Crystal & Space group & System & Method & Result \\
\hline
MgLa2O4 & Cmce & - & DFT (r2SCAN) & mean atomic volume 14 Å³/atom \\
Mg$_{2}$Pb$_{2}$SSe$_{3}$ & P3m1, No. 156 & - & hybrid DFT (HSE06) & theoretical smallest valence-to-conduction band gap at the same k-point 2.270 eV; hole conductivity effective mass (directional harmonic mean) 0.579 m_0 \\
Sn$_{2}$ZnNiU$_{2}$ & P$\bar{6}$m2, No. 187 & +3% equibiaxial strain in (0001) & DFT (PBEsol) & density of electronic states g(E) within roughly 0.2 eV on either side of the Fermi level 1.323 states/eV per atom; spin polarization around the Fermi energy 29.09 %; elastic strain energy 15.79 meV atom⁻¹; average in-plane stress (tensile positive) 4.867 GPa \\
V3Mo4 & R-3 & - & DFT (PBEsol) & density of electronic states g(E) within roughly 0.4 eV on either side of the Fermi level 0.708 states/eV per atom \\
Li$_{4}$La$_{4}$SiGe$_{3}$ & C2, No. 5 & - & PET-MAD-S 1.6 (machine-learned potential) & Hill-averaged shear modulus G$_{H}$ 23.83 GPa; E$_{VRH}$ 61.66 GPa; Poisson's ratio (Voigt–Reuss–Hill average) 0.294; polycrystalline longitudinal elastic wave velocity v$_{l}$ 4.073 km s⁻¹; v$_{t}$ (polycrystal) 2.200 km s⁻¹; Debye temperature from elastic wave velocities 255.9 K \\
Ni$_{5}$Co$_{4}$Mo$_{3}$ & P4/mmm, No. 123 & [110] axis strained uniaxially by -2.25% & WC & density of electronic states g(E) within roughly 0.4 eV on either side of the Fermi level 1.273 states/eV per atom \\
CdAuKTe$_{2}$ & P2/c, No. 13 & - & hybrid DFT (HSE06) & theoretical smallest valence-to-conduction band gap at the same k-point 2.830 eV \\
SnBeLi$_{2}$Se$_{4}$ & I$\bar{4}$, No. 82 & pressurized to 1.5 GPa & DFT (PBEsol) & hole conductivity effective mass (directional harmonic mean) 0.505 m_0 \\